Calculated properties

[PBE] TiO2, sheet (remark: doubtful): CBM effective mass = 2.51 m0
[PBE] SbNbO4 (Pnna, orthorhombic): E_f = -2.11 eV atom⁻¹
[PET-OMat-S (machine-learned potential)] CdHgSe2 (P-4m2, tetragonal), -1.5% (001) biaxial strain: elastic strain energy = 1.632 meV atom⁻¹, mean in-plane stress σ∥ (positive = tensile) = -0.584 GPa
[PW91] LaH2F (P6/mmm), -3% uniaxial strain along [11-20]: volume per atom = 17.3 Å³ per atom